Simulation summary

According to r2SCAN+rVV10, Fm-3m TaN(100) on Ia-3 Sc2O3(100) has a minimum atom–atom distance between film and substrate of 1.94 Å and an interface dipole of -0.801 eV.
At the r2SCAN+rVV10 level, I4/mmm SnF4(001) on I-42d CuAlTe2(001), fit 2 shows a minimum atom–atom distance between film and substrate of 1.66 Å and an interface dipole of 2.45 eV.
According to r2SCAN+rVV10, Pm-3m KZnF3(100) on Pm-3m SrZrO3(100) has a minimum atom–atom distance between film and substrate of 1.89 Å and an interface dipole of 0.914 eV.
At the r2SCAN+rVV10 level, hexagonal Zn (10-10) on cubic CaS (100) shows a minimum atom–atom distance between film and substrate of 2.43 Å and an interface dipole of 1.53 eV.
At the r2SCAN+rVV10 level, P-62m TaN(10-11) on F-43m BN(100), fit 2 shows a minimum atom–atom distance between film and substrate of 1.57 Å and an interface dipole of -3.20 eV.
At the r2SCAN+rVV10 level, face-centered cubic Au (100) on tetragonal Ba2SnO4 (001) shows a minimum atom–atom distance between film and substrate of 2.65 Å and an interface dipole of 2.35 eV.
According to r2SCAN+rVV10, hexagonal Cr2AlC (0001) on cubic CaO (100) has a minimum atom–atom distance between film and substrate of 2.16 Å and an interface dipole of 3.07 eV.
At the r2SCAN+rVV10 level, bct In (101) on tetragonal BaWO4 (101), lattice match 3 shows a minimum atom–atom distance between film and substrate of 2.42 Å and an interface dipole of 1.58 eV.
At the r2SCAN+rVV10 level, trigonal NiTe2 (0001) on trigonal MgBr2 (0001) shows a minimum atom–atom distance between film and substrate of 4.03 Å and an interface dipole of 0.223 eV.
At the r2SCAN+rVV10 level, CaCu5-type ThIr5 (0001) on B3 AlSb (111)A, lattice match 2 shows a minimum atom–atom distance between film and substrate of 2.42 Å and an interface dipole of 1.32 eV.
According to r2SCAN+rVV10, Pm-3n Mo3Si(100) on Fm-3m SrS(100) has a minimum atom–atom distance between film and substrate of 2.48 Å and an interface dipole of 1.83 eV.
According to r2SCAN+rVV10, Fm-3m Co(111) on P63/mmc BN(0001), fit 2 has a minimum atom–atom distance between film and substrate of 3.11 Å and an interface dipole of 1.28 eV.